* gamma-lithium metaborate: AFQMC cohesive energy 5.922 eV/atom
* InAl3SbAs3 (Pm, monoclinic): AFQMC cohesive energy 3.586 eV/atom